Simulation summary

With r²SCAN+rVV10, we obtain for Mg2SeS (I-42d, no. 122) a mass density of 2.74 g/cm³, a signed distance to the hull of all other phases (positive above) of 44 meV per atom and an E_coh of 3.89 eV/atom.